First-principles data

ωB97X-D3(BJ) gives gaseous [(GaBr3)2]⁺ (doublet, cation of: gallium tribromide dimer) a zero point energy (ZPE) of 0.186 eV, a minimum harmonic frequency ω_min of 44 cm^-1 and a highest harmonic frequency of 385 cm^-1.